DFT results

r2SCAN+rVV10 predicts that PbSnS2 (P21/m) has a net magnetization of 0.00 Bohr magnetons per atom. r2SCAN gives the (101̄1) face of rhombohedral molybdenum(VI) oxide (MoO₃) (R3̄, #148) a specific surface energy of 0.37 J m⁻².